r²SCAN predicts that a Zn atom (bonded to 4 O; 3.51 Å from the defect) at interstitial H (charge -1; as H on metal; nearest metals Zn at 1.6 Å, Zn at 1.7 Å, In at 2.8 Å, Zn at 2.8 Å and Zn at 3.3 Å) in amorphous In-Zn mixed oxide with a molar In-to-Zn ratio of 1:2 (remark: such values missed their lab check; a learned potential made the glass; usually not the lowest form at this charge) has a nuclear quadrupole coupling constant C_Q of ⁶⁷Zn of 17.4 MHz and an electric field gradient asymmetry parameter of 0.57.
r²SCAN predicts that a Zn atom (bonded to 4 O; 2.31 Å from the defect) at an O vacancy holding two H (charge +2; as one H on metal and a hydroxyl; the missing O was bonded to 4 Zn; nearest metals Zn at 1.9 Å, Zn at 2.0 Å, Zn at 2.4 Å, Zn at 2.7 Å and Zn at 3.5 Å) in amorphous Ga-Zn mixed oxide with a molar Ga-to-Zn ratio of 1:5 (remark: such values missed their lab check; a learned potential made the glass) has a nuclear quadrupole coupling constant C_Q of ⁶⁷Zn of 15.1 MHz and an electric field gradient asymmetry parameter of 0.53.
r²SCAN predicts that a Zn atom (bonded to 4 O at 1.89 to 2.12 Å) in amorphous Ga-Zn mixed oxide with a molar Ga-to-Zn ratio of 2:1 (no defects, quench #6) (remark: such values missed their lab check; a learned potential made the glass; the sign means little, as η is near 1) has a nuclear quadrupole coupling constant C_Q of ⁶⁷Zn of 17.7 MHz and an electric field gradient asymmetry parameter of 0.93.
HSE06 on r²SCAN geometries gives a Zn atom (bonded to 5 O; to 4 O without the defect; 2.51 Å from the defect) at interstitial H (charge -1; as a hydroxyl; nearest metals Zn at 2.5 Å, Zn at 2.7 Å, In at 2.8 Å, In at 2.8 Å and In at 3.0 Å) in amorphous In-Zn oxide (In:Zn = 1:1) (remark: such values missed their lab check; a learned potential made the glass; it may ionize in a larger cell; metals trap two of the electrons, and in HSE06 such forms are almost never as stable as charge +1) a nuclear quadrupole coupling constant C_Q of ⁶⁷Zn of 16.7 MHz.
HSE06 on r²SCAN geometries gives a Zn atom (bonded to 4 O; 2.64 Å from the defect) at an O vacancy holding one H (charge -1; as H on metal; the missing O was bonded to 4 Zn; nearest metals Zn at 1.7 Å, Zn at 1.8 Å, Zn at 1.9 Å, Zn at 2.1 Å and Zn at 3.2 Å) in amorphous In-Zn mixed oxide with a molar In-to-Zn ratio of 1:5 (remark: such values missed their lab check; a learned potential made the glass; it may ionize in a larger cell; metals trap two of the electrons, and in HSE06 such forms are almost never as stable as charge +1) a nuclear quadrupole coupling constant C_Q of ⁶⁷Zn of 17.3 MHz.
LAK on r²SCAN geometries predicts that a Zn atom (bonded to 4 O; 3.89 Å from the defect) at an O vacancy (charge 0; the missing O was bonded to 3 In and 1 Zn; nearest metals In at 1.8 Å, In at 2.0 Å, Zn at 2.5 Å, In at 2.7 Å and In at 3.5 Å) in amorphous In-Zn mixed oxide with a molar In-to-Zn ratio of 1:3 (remark: such values missed their lab check; a learned potential made the glass; it may ionize in a larger cell) has a nuclear quadrupole coupling constant C_Q of ⁶⁷Zn of 27.3 MHz.
HSE06 on r²SCAN geometries predicts that a Zn atom (bonded to 4 O; 2.70 Å from the defect) at interstitial H (charge +1; as a hydroxyl; nearest metals Zn at 2.2 Å, Zn at 2.5 Å, Ga at 2.7 Å, Zn at 2.7 Å and Ga at 2.8 Å) in amorphous Ga-Zn mixed oxide with a molar Ga-to-Zn ratio of 1:1 (remark: such values missed their lab check; a learned potential made the glass; includes a lasting rearrangement of the glass) has a nuclear quadrupole coupling constant C_Q of ⁶⁷Zn of -17.0 MHz.
r²SCAN gives a Zn atom (bonded to 4 O at 1.93 to 2.05 Å) in amorphous In-Zn mixed oxide with a molar In-to-Zn ratio of 2:1 (no defects, quench #4) (remark: such values missed their lab check; a learned potential made the glass) a nuclear quadrupole coupling constant C_Q of ⁶⁷Zn of 20.9 MHz and an electric field gradient asymmetry parameter of 0.89.
HSE06 on r²SCAN geometries gives a Zn atom (bonded to 4 O; 3.80 Å from the defect) at an O vacancy holding one H (charge -1; as H on metal; the missing O was bonded to 1 In, 1 Ga and 2 Zn; nearest metals Zn at 1.5 Å, Ga at 1.7 Å, Zn at 2.0 Å, In at 2.6 Å and Ga at 3.5 Å) in amorphous 1:3:6 indium-gallium-zinc oxide (remark: such values missed their lab check; a learned potential made the glass; metals trap two of the electrons, and in HSE06 such forms are almost never as stable as charge +1) a nuclear quadrupole coupling constant C_Q of ⁶⁷Zn of 16.8 MHz.
r²SCAN gives a Zn atom (bonded to 4 O; to 5 O without the defect; 3.83 Å from the defect) at an O vacancy holding two H (charge +2; as one H on metal and a hydroxyl; the missing O was bonded to 2 In and 2 Zn; nearest metals In at 2.1 Å, In at 2.1 Å, Zn at 2.2 Å, Zn at 2.5 Å and Ga at 3.4 Å) in InGaZnO₄ quenched into the amorphous state at 3 K ps⁻¹ (remark: such values missed their lab check; a learned potential made the glass) a nuclear quadrupole coupling constant C_Q of ⁶⁷Zn of 32.8 MHz and an electric field gradient asymmetry parameter of 0.19.
LAK on r²SCAN geometries gives a Zn atom (bonded to 4 O; 3.23 Å from the defect) at interstitial H (charge -1; as a hydroxyl; nearest metals Ga at 2.3 Å, In at 2.7 Å, Zn at 2.7 Å, In at 2.9 Å and In at 3.0 Å) in amorphous 2:1:3 indium-gallium-zinc oxide (remark: such values missed their lab check; a learned potential made the glass; the structure isn't a minimum in HSE06; it may ionize in a larger cell; metals trap two of the electrons, and in HSE06 such forms are almost never as stable as charge +1; the sign means little, as η is near 1) a nuclear quadrupole coupling constant C_Q of ⁶⁷Zn of 12.6 MHz.
LAK on r²SCAN geometries predicts that a Zn atom (bonded to 4 O; 3.07 Å from the defect) at an O vacancy holding two H (charge +2; as one H on metal and a hydroxyl; the missing O was bonded to 2 In and 2 Zn; nearest metals In at 1.9 Å, Zn at 2.1 Å, Zn at 2.2 Å, Ga at 3.1 Å and In at 3.2 Å) in amorphous 1:1:4 indium-gallium-zinc oxide (remark: such values missed their lab check; a learned potential made the glass) has a nuclear quadrupole coupling constant C_Q of ⁶⁷Zn of 16.0 MHz.
r²SCAN gives a Zn atom (bonded to 3 O and 1 H; to 4 O without the defect; 1.68 Å from the defect) at an O vacancy holding one H (charge +1; as H on metal; the missing O was bonded to 1 In, 1 Ga and 2 Zn; nearest metals Zn at 1.9 Å, Zn at 2.0 Å, Ga at 2.1 Å, In at 2.4 Å and In at 3.3 Å) in amorphous In-Ga-Zn oxide (In:Ga:Zn = 2:3:1) (remark: such values missed their lab check; a learned potential made the glass) a nuclear quadrupole coupling constant C_Q of ⁶⁷Zn of 16.3 MHz and an electric field gradient asymmetry parameter of 0.53.
LAK on r²SCAN geometries gives a Zn atom (bonded to 4 O; 2.72 Å from the defect) at interstitial H (charge -1; as H on metal; nearest metals Zn at 1.6 Å, Zn at 1.7 Å, Zn at 2.0 Å, Zn at 2.7 Å and Zn at 3.4 Å) in amorphous Ga-Zn mixed oxide with a molar Ga-to-Zn ratio of 1:2 (remark: such values missed their lab check; a learned potential made the glass; usually not the lowest form at this charge) a nuclear quadrupole coupling constant C_Q of ⁶⁷Zn of -33.5 MHz.
r²SCAN predicts that a Zn atom (bonded to 4 O; 2.97 Å from the defect) at an O vacancy holding one H (charge +1; as H on metal; the missing O was bonded to 1 Ga and 3 Zn; nearest metals Zn at 1.9 Å, Zn at 1.9 Å, Ga at 2.4 Å, Zn at 3.0 Å and Ga at 3.4 Å) in amorphous In-Ga-Zn oxide (In:Ga:Zn = 1:3:2) (remark: such values missed their lab check; a learned potential made the glass) has a nuclear quadrupole coupling constant C_Q of ⁶⁷Zn of 35.9 MHz and an electric field gradient asymmetry parameter of 0.69.
r²SCAN gives a Zn atom (bonded to 4 O at 1.91 to 2.07 Å) in amorphous Ga-Zn mixed oxide with a molar Ga-to-Zn ratio of 5:1 (no defects, quench #3) (remark: such values missed their lab check; a learned potential made the glass) a nuclear quadrupole coupling constant C_Q of ⁶⁷Zn of -13.5 MHz and an electric field gradient asymmetry parameter of 0.59.
HSE06 on r²SCAN geometries gives a Zn atom (bonded to 4 O; 3.64 Å from the defect) at an O vacancy with one H 2.8 Å away (charge -1; as H on metal; the missing O was bonded to 3 In; the metals nearest to the vacant site are In at 1.6 Å, In at 1.8 Å, In at 2.3 Å, In at 3.2 Å and Ga at 3.6 Å) in amorphous 3:1:1 indium-gallium-zinc oxide (remark: such values missed their lab check; a learned potential made the glass; it may ionize in a larger cell; metals trap two of the electrons, and in HSE06 such forms are almost never as stable as charge +1) a nuclear quadrupole coupling constant C_Q of ⁶⁷Zn of 24.4 MHz.
HSE06 on r²SCAN geometries gives a Zn atom (bonded to 4 O; 2.98 Å from the defect) at an O vacancy (charge +2; the missing O was bonded to 3 Ga; nearest metals Ga at 2.3 Å, Ga at 2.3 Å, Ga at 2.9 Å, Zn at 3.0 Å and Ga at 3.0 Å) in amorphous 1:4:1 indium-gallium-zinc oxide (remark: such values missed their lab check; a learned potential made the glass; includes a lasting rearrangement of the glass; the sign means little, as η is near 1) a nuclear quadrupole coupling constant C_Q of ⁶⁷Zn of -10.4 MHz.
LAK on r²SCAN geometries gives a Zn atom (bonded to 4 O; 2.29 Å from the defect) at interstitial H (charge -1; as H on metal; nearest metals In at 1.9 Å, In at 1.9 Å, Zn at 2.3 Å, In at 2.7 Å and Ga at 3.3 Å) in amorphous 3:2:1 indium-gallium-zinc oxide (remark: such values missed their lab check; a learned potential made the glass; usually not the lowest form at this charge; the sign means little, as η is near 1) a nuclear quadrupole coupling constant C_Q of ⁶⁷Zn of -25.3 MHz.
HSE06 on r²SCAN geometries predicts that a Zn atom (bonded to 4 O; 2.90 Å from the defect) at interstitial H (charge +1; as a hydroxyl; nearest metals Zn at 2.4 Å, Ga at 2.5 Å, In at 2.7 Å, Zn at 2.8 Å and Zn at 2.9 Å) in amorphous 1:2:1 indium-gallium-zinc oxide (remark: such values missed their lab check; a learned potential made the glass) has a nuclear quadrupole coupling constant C_Q of ⁶⁷Zn of -25.3 MHz.
r²SCAN gives a Zn atom (bonded to 4 O at 1.98 to 2.05 Å) in amorphous In-Ga-Zn oxide (In:Ga:Zn = 5:1:3) (defect-free, quenched sample 5) (remark: such values missed their lab check; a learned potential made the glass; the sign means little, as η is near 1) a nuclear quadrupole coupling constant C_Q of ⁶⁷Zn of 16.0 MHz and an electric field gradient asymmetry parameter of 0.92.
r²SCAN predicts that a Zn atom (bonded to 4 O at 1.94 to 2.11 Å) in amorphous 2:1:1 indium-gallium-zinc oxide (no defects, quench #8) (remark: such values missed their lab check; a learned potential made the glass) has a nuclear quadrupole coupling constant C_Q of ⁶⁷Zn of 21.2 MHz and an electric field gradient asymmetry parameter of 0.29.